Formula  Symmetry  System  Functional  Remark  Work function [eV]
FeCoNi2  P-3m1  (11-20) facet, 3.7 Å thick film  HSE06  doubtful: the run may have ended in a false, metastable or unconverged electronic or spin state  4.02